Simulation summary

OFR2 run on AgPd5Cd2 (I4/mmm) (remark: doubtful: it includes the strain energy of another functional's geometry) finished: alloy formation enthalpy from the Pm-3m parent compounds Ag3Cd and Pd3Cd = -33.45 meV/atom